{"formula": "Rh(100) surface kept at 570 K and dosed with palladium at 70 ML/s", "xc": "PBE barriers and bonds in kinetic Monte Carlo", "log10 of the islands per cm²": 12.67, "seed left bare at 1 ML [%]": 10.8}
{"formula": "palladium homoepitaxy on the (100) surface at a growth temperature of 370 K and a growth rate of 0.3 ML/s", "xc": "PBE barriers and bonds in kinetic Monte Carlo", "log10 of the islands per cm²": 13.06, "seed left bare at 1 ML [%]": 14.2}